DFT results

With r2SCAN+U, we obtain for orthorhombic sodium nickel fluoride NaNi2F6 (Imm2, orthorhombic) a volume of 11.8 Å³/atom.